crystal	space group	system	functional	result	experiment
PdNiGe	P4/nmm, No. 129	-	r2SCAN	lattice parameter along the a axis 3.610 Å; c 6.214 Å; calculated density 9.752 g/cm^3; average nearest-neighbor distance ⟨d_NN⟩ 2.391 Å	a = 3.595, c = 6.272 Å (PbFCl type, X-ray diffraction), density 9.74 g/cm³ (PbFCl type, X-ray density, X-ray diffraction)
wurtzite BeTe	P63mc	-	r2SCAN	Debye temperature (elastic) 337.9 K	-
SnCdSSe	P2/m, No. 10	-	HSE03	computed lowest direct band-gap energy E_dir 0.548 eV; median optical transition energy E_med 3.424 eV	-
LaF2I	R-3m	+3% biaxial strain in the (0001) plane	rev-vdW-DF2	total energy per atom referenced to zero strain 17.87 meV per atom; half-trace of the in-plane stress tensor (compression negative) 4.009 GPa	-